hexagonal AgY₃SiS₇ in P6₃, temperature: 300
functional: Boltzmann equation in PET-MAD, on a structure that the potential relaxed and DFT didn't
average lattice thermal conductivity at room temperature from the Boltzmann transport equation with a machine-learned potential: 1.31 W/(m·K)
largest eigenvalue of the κl tensor at room temperature (MLIP + BTE): 1.90 W/(m·K)
LTC in the most thermally resistive direction at room temperature from the phonon Boltzmann equation with MLIP force constants: 1.02 W/(m·K)
ratio of largest to smallest principal lattice thermal conductivity at room temperature from the phonon Boltzmann equation with a machine-learnt potential: 1.87
average isotopically pure lattice thermal conductivity at room temperature (BTE, machine-learning potential): 1.33 W/(m·K)
average fractional linewidth Γ/ω at room temperature from the phonon BTE with an ML potential: 2.7 %

In6WO12 in R-3, temperature: 300
functional: Boltzmann equation in PET-MAD, on a structure that the potential relaxed and DFT didn't
average lattice thermal conductivity at room temperature from the Boltzmann transport equation with a machine-learned potential: 2.97 W/(m·K)
largest eigenvalue of the κl tensor at room temperature (MLIP + BTE): 3.90 W/(m·K)
LTC in the most thermally resistive direction at room temperature from the phonon Boltzmann equation with MLIP force constants: 2.51 W/(m·K)
ratio of largest to smallest principal lattice thermal conductivity at room temperature from the phonon Boltzmann equation with a machine-learnt potential: 1.55
average isotopically pure lattice thermal conductivity at room temperature (BTE, machine-learning potential): 2.97 W/(m·K)
average fractional linewidth Γ/ω at room temperature from the phonon BTE with an ML potential: 3.9 %

Cs2KLi3Sb2 in R3m, temperature: 300
functional: Boltzmann equation in PET-MAD, on a structure that the potential relaxed and DFT didn't
average lattice thermal conductivity at room temperature from the Boltzmann transport equation with a machine-learned potential: 0.65 W/(m·K)
largest eigenvalue of the κl tensor at room temperature (MLIP + BTE): 0.80 W/(m·K)
LTC in the most thermally resistive direction at room temperature from the phonon Boltzmann equation with MLIP force constants: 0.35 W/(m·K)
ratio of largest to smallest principal lattice thermal conductivity at room temperature from the phonon Boltzmann equation with a machine-learnt potential: 2.28
average isotopically pure lattice thermal conductivity at room temperature (BTE, machine-learning potential): 0.69 W/(m·K)
average fractional linewidth Γ/ω at room temperature from the phonon BTE with an ML potential: 6.4 %

monoclinic Cs₂NbSbO₆ in P2₁/m, temperature: 300
functional: Boltzmann equation in PET-OMAD, on a structure that the potential relaxed and DFT didn't
average lattice thermal conductivity at room temperature from the Boltzmann transport equation with a machine-learned potential: 0.79 W/(m·K)
largest eigenvalue of the κl tensor at room temperature (MLIP + BTE): 1.43 W/(m·K)
LTC in the most thermally resistive direction at room temperature from the phonon Boltzmann equation with MLIP force constants: 0.36 W/(m·K)
ratio of largest to smallest principal lattice thermal conductivity at room temperature from the phonon Boltzmann equation with a machine-learnt potential: 4.03
average isotopically pure lattice thermal conductivity at room temperature (BTE, machine-learning potential): 0.79 W/(m·K)
average fractional linewidth Γ/ω at room temperature from the phonon BTE with an ML potential: 6.0 %